Simulation summary

TaAu<sub>5</sub> (C2/m, monoclinic), (110) surface plane, 8.3 Å film; PET-OMAD-S (machine-learned potential); γ<sub>surf</sub> 1.49 J/m^2